Computed values

| Compound | Symmetry | Theory | Reflection dip wavelength λ_dip [nm] | R at the reflectance dip [%] |
|---|---|---|---|---|
| NiCu₂Zn₅ | I4/mmm, #139 | r²SCAN | 630 | 52 |
| LaY2Bi3 | Immm | r²SCAN+rVV10 | 670 | 40 |
| MgCoAl₅ | P4/mmm, #123 | r²SCAN | 430 | 60 |
| FeBON | P4/nmm, #129 | r²SCAN | 460 | 25 |
| Mg₃Rh₂Ga | Fd-3m, #227 | r²SCAN | 530 | 53 |
| 1T'-WTe2 | P21/m | r²SCAN+rVV10 | 660 | 35 |
| Ga | Cmcm, #63 | r²SCAN | 690 | 78 |
| Cu₆GaSi | P-6m2, #187 | r²SCAN | 580 | 38 |
| Sc₃Pd₂Ga | P4/mmm, #123 | r²SCAN | 420 | 31 |
| YPtCuIn | F-43m, #216 | r²SCAN | 440 | 26 |
| Sr2Pt4ZnSi3 | P-4m2 | r²SCAN | 520 | 51 |
| Rb₂PaO₄ | I4/mmm, #139 | r²SCAN | 470 | 10 |